Simulation summary

r2SCAN+rVV10//rev-vdW-DF2 gives the Ir(100) surface reaction between an adsorbed hfac ligand and H2O* that produces H(hfac)* and OH* (Hhfac: hexafluoroacetylacetone (enol), hfac: hexafluoroacetylacetonate) (remark: the same calculation in rev-vdW-DF2 missed its lab check; a lower minimum lies just before the saddle) an Ea relative to separately adsorbed reactants of 0.15 eV.

rev-vdW-DF2 gives Rh(CH2CHCH2)(CO)2* + H* → Rh(CO)2* + CH3CHCH2* on Rh(111) (9.9 H/nm² precoverage) (surface cell area 1.01 nm²) (remark: this method missed its lab check on clean surfaces' barriers; the saddle has no imaginary mode on a rigid slab; the barrier may be too low, as DFT didn't follow the whole path; DFT didn't follow the whole path; the saddle is mainly another motion than the bond's breaking) an Ea relative to separately adsorbed reactants of 1.53 eV.

rev-vdW-DF2 predicts that H* + Ti(CH3)Cl3* → HCl* + Ti(CH3)Cl2* on Al-terminated Al3Ti(110) (remark: this method missed its lab check; DFT didn't follow the whole path) has an Ea relative to separately adsorbed reactants of 1.89 eV.

r2SCAN+rVV10//rev-vdW-DF2 gives RuF* + H* → Ru* + HF* over the Al/Ru-terminated RuAl (110) surface (remark: the same calculation in rev-vdW-DF2 missed its lab check; the saddle is only one stage's, and another may be higher; DFT didn't follow the whole path; the slab's lower magnetic state isn't used) an Ea relative to separately adsorbed reactants of 1.81 eV.